Computed values

With harmonic transition-state theory on rev-vdW-DF2, we obtain for the reaction Al(C2H5)2(Cp)* → Al(C2H5)(Cp)* + C2H5* on Al-terminated RuAl(100) (remark: this method missed its lab check on barriers; an adsorbate's ring lies on the surface, and has nearly left its metal) a log10 of the forward rate constant in s⁻¹ (200 °C) of 4.6, a log10 of the forward rate constant in s⁻¹ (300 °C) of 6.1 and a log10 of the forward rate constant in s⁻¹ (400 °C) of 7.1.
With harmonic transition-state theory on r2SCAN+rVV10//rev-vdW-DF2, we obtain for Ru(CH2CHCHCH2)(CO)3(ads) → Ru(CH2CHCHCH)(CO)3(ads) + H(ads) on Ru(0001) at a CH2CHCHCH2 precoverage of 1.9 nm⁻² (supercell area of 1.59 nm²) (remark: the same calculation in rev-vdW-DF2 missed its lab check on clean surfaces' barriers; a ligand is bound by another atom than usual; may be too fast, as any rise to the separated fragments isn't counted) a log10 of the forward rate constant in s⁻¹ (200 °C) of 11.2, a log10 of the forward rate constant in s⁻¹ (300 °C) of 11.5 and a log10 of the forward rate constant in s⁻¹ (400 °C) of 11.8.
Calculations on the reaction ZrCp2Cl2* + Al(CH3)3* → ZrCp2Cl* + Al(CH3)3Cl* on Al-terminated D023-ZrAl3(110) with harmonic transition-state theory on r2SCAN+rVV10//rev-vdW-DF2 (remark: the same calculation in rev-vdW-DF2 missed its lab check on barriers; the path may rise further; only an estimate, as no saddle converged) yield a log10 of the forward rate constant in s⁻¹ (200 °C, per site at unit coverages) of 4.8, a log10 of the forward rate constant in s⁻¹ (300 °C, per site at unit coverages) of 6.4, a log10 of the forward rate constant in s⁻¹ (400 °C, per site at unit coverages) of 7.4 and a log10 of the backward rate constant in s⁻¹ (300 °C, per site at unit coverages) of 8.3.
Calculations on Al(CH3)2Cl* → Al(CH3)2* + Cl* on the Al-terminated NiAl(100) surface with harmonic transition-state theory on rev-vdW-DF2 (remark: this method missed its lab check on barriers; it probably has a faster way to split) yield a log10 of the forward rate constant in s⁻¹ (200 °C) of 11.1, a log10 of the forward rate constant in s⁻¹ (300 °C) of 11.4, a log10 of the forward rate constant in s⁻¹ (400 °C) of 11.6, a log10 of the backward rate constant in s⁻¹ (300 °C, per site at unit coverages) of 9.5 and a log10 of the reaction probability per collision from the gas (300 °C) of 0.0.
Calculations on (CH3)3CNH2(ads) → CH3C(CH2)(CH3)NH2(ads) + H(ads) on Mo(110) at a CH2CHCH2 precoverage of 2.7 nm⁻² (supercell area of 1.12 nm²) with harmonic transition-state theory on r2SCAN+rVV10//rev-vdW-DF2 (remark: the same calculation in rev-vdW-DF2 missed its lab check on clean surfaces' barriers; may be too fast, as any rise to the separated fragments isn't counted) yield a log10 of the forward rate constant in s⁻¹ (200 °C) of 7.0, a log10 of the forward rate constant in s⁻¹ (300 °C) of 7.9 and a log10 of the forward rate constant in s⁻¹ (400 °C) of 8.6.
With harmonic transition-state theory on RPBE//rev-vdW-DF2, we obtain for CH3CH2I* → C2H5* + I* on Cp-precovered Rh(111) (1.9 Cp/nm²) (supercell area of 1.57 nm²) (remark: the reactant is unbound in this method, so this means little) a log10 of the forward rate constant in s⁻¹ (200 °C) of 8.0, a log10 of the forward rate constant in s⁻¹ (300 °C) of 8.9 and a log10 of the forward rate constant in s⁻¹ (400 °C) of 9.5.
Calculations on the reaction Hf(N(CH3)2)(NH2)(Cp)* + H* → Hf(NH2)(Cp)* + HN(CH3)2* on Hf/N-terminated HfN(100) with harmonic transition-state theory on rev-vdW-DF2 (remark: this method missed its lab check on barriers; the saddle is only one stage's, and another may be higher; DFT didn't follow the whole path) yield a log10 of the forward rate constant in s⁻¹ (200 °C, per site at unit coverages) of -8.1, a log10 of the forward rate constant in s⁻¹ (300 °C, per site at unit coverages) of -4.3, a log10 of the forward rate constant in s⁻¹ (400 °C, per site at unit coverages) of -1.7 and a log10 of the backward rate constant in s⁻¹ (300 °C, per site at unit coverages) of 4.3.
With harmonic transition-state theory on rev-vdW-DF2, we obtain for the step CHCHCHC* → CHCHC* + CH* on the tetragonal polymorph of MoSi2, (110) facet, Mo/Si-terminated (remark: this method missed its lab check on barriers) a log10 of the forward rate constant in s⁻¹ (200 °C) of -0.4, a log10 of the forward rate constant in s⁻¹ (300 °C) of 2.1, a log10 of the forward rate constant in s⁻¹ (400 °C) of 3.8 and a log10 of the backward rate constant in s⁻¹ (300 °C, per site at unit coverages) of -5.7.